First-principles data

Calculations on Sr₂Sc₄SiS₅ (space group P2/m, no. 10) with a learned potential, on a structure that the potential relaxed and DFT didn't yield a mean atomic volume of the structure optimised with a machine-learned potential and not with DFT of 20.56 A^3/atom, a formation energy from a machine-learning potential on its own relaxed structure without DFT relaxation of -1.952 eV per atom and a ΔE_MLIP vs. competing phases (MLIP-relaxed, not DFT-relaxed) of 63 meV atom⁻¹.
With DFT (PBEsol), we obtain for NiCuAl₃ (space group Cmcm, no. 63) a phonon contribution to the resistivity at T = 300 K along the best-conducting axis of 6.54 μΩ cm, an electrical resistivity anisotropy ratio (max/min) of 1.28, a resistivity due to phonon scattering at 77 K, calculated with Ziman's formula of 0.76 μΩ cm, a temperature coefficient of the phonon-limited resistivity at 300 K of 0.396 % per K, an electron mean free time in the Drude model at 300 K of 23.0 fs and a ħω_p (PBEsol) of 5.43 eV.
With DFT (r2SCAN), we obtain for Mg₂TiO₃ (space group R3̄m, no. 166) a net magnetic moment μ of 0.00 Bohr magnetons per atom.
Calculations on Ba₂Ca₂Zn₃As₃F₅ (space group P4/nmm, no. 129) with HSE06 with independent particles, at long wavelengths yield a long-wavelength birefringence in the independent-particle approximation with HSE06 bands of 0.052 and a static refractive index (HSE06, independent-particle approximation) of 2.63.
Calculations on SrAcGaTiO6 (space group P42/mmc) with PBE0 yield a high-frequency dielectric constant of 4.45, a lowest optical phonon frequency ω_opt(Γ) of -69 cm-1 and a top of the phonon spectrum at Γ with the LO–TO correction applied of 811 cm-1.
Calculations on Fe5Sn (space group P-3m1) with phonons alone in PBEsol, with the spins held in order, at 300 K yield a phonon-limited electron MFP at 300 K of 11.8 nm and a phonon-limited electrical resistivity at 300 K of 12.25 μΩ cm.
Calculations on LaMgZnNbN₄ (space group Cc, no. 9) with r2SCAN with independent particles and HSE06's gap, at long wavelengths yield a static birefringence Δn (IPA) of 0.061 and a static refractive index in the independent-particle approximation of 2.52.
With phonons at Γ and the response to a field (r2SCAN), we obtain for Cd₂Te₃O₈ (space group C2/c, no. 15) (temperature: 900, bands: hse06, carriers: electrons, doping: 19) a relative permittivity ε_r (static, AMSET input) of 15.0 and an effective POP energy of 43 meV.